Calculated properties

- antifluorite dipotassium sulfide: vdW-DF-C09 formation energy per atom -1.32 eV/atom [experiment: formation enthalpy = -1.3 eV/atom (298 K)]
- CaPd2Sn in R-3m, No. 166: DFT-HSE06 formation energy per atom -0.86 eV/atom